First-principles data

We ran r2SCAN+rVV10 with HSE06 band edges on Ru in an interstitial position in rock-salt lead(II) selenide in Fm-3m, No. 225 (optimal growth conditions for doping, Ru at 0 eV on a chemical-potential scale where the pure element is 0) (remark: a lower state may be missing; not checked against measurements) and found that its E_form (EF at midgap) is 2.87 eV.